Compound; Case; Theory; Remark; Result
a-SiO2 with CH3 bonded to surface Si at 4.1 groups/nm²; "surface C atom (bonded to 3 H, and to C of the adsorbate; 1.1 Å above the adsorbate-free surface's top heavy atom) beside reacted HCOOH (turned into C2H5O2 (with CH3 from the slab, on Si)), coverage 0.69 × 10¹⁴ cm⁻²"; r²SCAN+rVV10; "one small patch, and a learned potential made the glass; other products may be lower"; "d(C–H) 1.09 angstrom; C–C bond distance to the adsorbed species 1.51 angstrom"
bare AlN(10-10) surface; "C atom (in CH3In; bonded to 3 H and In) of reacted InMe3 (split into CH3In (on N) and 2 × CH3 (on Al)), coverage 1.08 × 10¹⁴ cm⁻²"; r²SCAN+rVV10; other products may be lower; "d(C–H) 1.09 angstrom; d(C–In) 2.14 angstrom; height relative to the topmost heavy atom of the surface before adsorption 3.7 angstrom"